compound	space group	case	theory	calculated E$_{gap}$ [eV]
Al3Te2Se2	C2/m	-	HSE06 hybrid DFT	0.00
ZrSnS2Te2	P-3m1	-	r2SCAN meta-GGA	0.00
Al$_3$CuPtIr	Cmmm	-	r2SCAN meta-GGA	0.00
Ge$_2$Bi$_2$Se$_5$	-	2D slab, both in-plane lattice constants changed by +1%	DFT-LDA	0.44